crystal, space group, case, method, result
RuTaCN, Amm2, -, r2SCAN+SOC, density of states within about 0.2 eV of the Fermi level 0.480 states/eV per atom
InAl₂NAs₂, Cm, -, PBEsol, density of states within about 0.2 eV of the Fermi level 0.092 states/eV per atom; shear modulus (Hill average) 40.40 GPa; Young's modulus (Hill average) 104.9 GPa; Poisson's ratio (Hill average) 0.298; Vickers hardness (empirical estimate) 6.101 GPa; longitudinal speed of sound in a polycrystal 5.410 km/s
Rh₂InSn, P4/mmm, -, r2SCAN, "density of states within about 0.2 eV of the Fermi level 0.495 states/eV per atom; Drude plasma energy (mean over directions) 5.920 eV; Drude plasma energy (in the basal plane) 4.884 eV; Drude plasma energy (along c) 7.577 eV; resistivity times mean free path, ρλ (mean over directions) 10.98 10⁻¹⁶ Ω m²; resistivity times mean free path, ρλ (in the basal plane) 15.20 10⁻¹⁶ Ω m²"
V₂S, P4/nmm, -, LDA, density of states within about 0.2 eV of the Fermi level 0.685 states/eV per atom
V₆AlSn, Amm2, -, PBEsol, density of states within about 0.2 eV of the Fermi level 0.859 states/eV per atom; shear modulus (Hill average) 71.52 GPa; Young's modulus (Hill average) 187.8 GPa; Poisson's ratio (Hill average) 0.313; longitudinal speed of sound in a polycrystal 6.307 km/s; transverse speed of sound in a polycrystal 3.288 km/s
SnSi₃CGe₃, R3m, -, r2SCAN-L, density of states within about 0.2 eV of the Fermi level 0.029 states/eV per atom
WTiO₄, Imm2, -, HSE06, density of states within about 0.2 eV of the Fermi level 0.211 states/eV per atom
Ni₂Ge, P6₃/mmc, (0001) plane strained biaxially by -2%, MS-PBEl, "density of states within about 0.2 eV of the Fermi level 0.584 states/eV per atom; energy relative to the unstrained cell 13.05 meV/atom; mean in-plane stress, positive in tension -9.441 GPa"
Sc₃GeTe₂, Immm, fixed Sc₃SiTe₂ cell, N12, density of states within about 0.2 eV of the Fermi level 0.388 states/eV per atom
BaAu2Sn2, I4/mmm, on the lattice of BaAu2Ga2, PBEsol, density of states within about 0.2 eV of the Fermi level 0.398 states/eV per atom
PtAuGa, P6₃/mmc, -, HSE06, density of states within about 0.2 eV of the Fermi level 0.292 states/eV per atom
Zr₂HgN, Cmcm, -, HSE06, density of states within about 0.2 eV of the Fermi level 0.402 states/eV per atom